Simulation summary

BaSrPBr (R3m), (11-20) surface, 9.0 Å film / r2SCAN meta-GGA / theoretical smallest direct gap: 1.522 eV
Mg2AgAlSe4 (I-42m), (100) surface, 8.9 Å film / HSEsol / theoretical smallest direct gap: 2.183 eV
zinc telluride (ZnTe) (P6₄22), (112̄0) facet, thickness t = 11.4 Å / HSE06 hybrid DFT / theoretical smallest direct gap: 1.191 eV [lab value: bulk ZnTe (F-43m): band gap = 2.26 eV (bulk)]
Sr₃In₂P₄ (001) surface (Pnnm), thickness t = 6.4 Å / TASK / theoretical smallest direct gap: 0.622 eV